Calculated properties

Ba2Mg3MnCd4 [P4/nmm] / PBE / total magnetic moment per atom: 0.39 μB per atom
tetragonal platinum(II) sulfide, +2% equibiaxial strain in (001) / SevenNet-0 (machine-learned potential) / energy difference ΔE with respect to the unstrained lattice: 4.784 meV/atom / mean in-plane normal stress in the tension-positive convention: 2.060 GPa
tetragonal Cr$_{4}$P$_{3}$V [I4/mcm, tetragonal] / PBE / formation energy: -0.48 eV per atom
Hf2N2O [Imm2] / PBE / polycrystalline transverse sound velocity: 1.852 km s⁻¹ / Debye temperature from elastic constants: 226.9 K
orthorhombic Ge$_{2}$HfO$_{8}$Si [Pmmm, orthorhombic], +1% strain applied along the [001] axis / LDA / effective mass of electrons: 0.33 m0
Sc2In2Al3N7 [R3m], -3% biaxial strain in the (0001) plane, other dimensions held / r2SCAN / mean nearest-neighbour distance: 2.112 Å / shortest N nearest-neighbour distance: 2.043 Å / maximum first-shell N–neighbour separation r$_{max}$: 2.256 Å
TiReS3Se [#156] / PBE+D3(BJ) / formation energy: -0.76 eV per atom
cubic rubidium hexafluorosilicate (Rb$_{2}$SiF$_{6}$) [Fm$\bar{3}$m, cubic], -0.5% strain applied along the [111] axis / PBEsol / lowest zone-center optical phonon frequency (negative if imaginary): 67.77 cm^-1 / average ε$_{∞}$: 1.951 / zero-frequency electronic refractive index (directional average): 1.397 / extraordinary minus ordinary refractive index: 0.000; vs experiment: unstrained Rb2SiF6 (Fm-3m): refractive index = 1.3534 (at 589 nm)
cubic CoFe$_{7}$ [Im$\bar{3}$m, cubic], -1% strain applied along the [110] axis / PBE / total magnetic moment per atom: 2.29 μB per atom
Al2NP [P3m1], -2.25% biaxial strain in the (10-10) plane / MACE-MPA-0 (machine-learned potential) / energy difference ΔE with respect to the unstrained lattice: 10.66 meV/atom / mean in-plane normal stress in the tension-positive convention: -5.024 GPa
rhombohedral Bi$_{2}$FeO$_{6}$Sc [R3, rhombohedral], +2.25% equibiaxial strain in (0001) / PBEsol (remark: not the ground state; without LO-TO splitting) / maximum zone-center phonon frequency (no LO-TO splitting): 606 cm^-1
cubic strontium hafnate [Pm$\bar{3}$m, cubic] / PBEsol / formation energy: -3.45 eV per atom; vs experiment: SrHfO3 (Pnma): formation enthalpy = -426.26 kcal/mol (298 K)
trigonal In$_{2}$LaO$_{6}$Sb [P$\bar{3}$m1, trigonal] / PBEsol / lattice parameter a: 3.742 Å / c: 12.38 Å / ρ$_{calc}$: 6.483 g/cc / mean nearest-neighbour distance: 2.167 Å / shortest In nearest-neighbour distance: 2.097 Å / maximum first-shell In–neighbour separation r$_{max}$: 2.160 Å
Mg5CdO6 [C2/m], -0.75% biaxial strain in the (001) plane / PBEsol (remark: doubtful) / directional harmonic mean hole mass ⟨1/m$_{h}$*⟩⁻¹: 3.115 m0
rock-salt cesium fluoride, 2 GPa / HSE06@PBE / theoretical minimum vertical band gap: 7.619 eV
trigonal CdSe$_{2}$Zn [P3m1, trigonal] / PBEsol / ρ$_{calc}$: 5.511 g/cc / mean nearest-neighbour distance: 2.509 Å / lattice parameter a: 4.133 Å / c: 13.68 Å / ⟨d⟩ from the Se site to its 4 NNs: 2.545 Å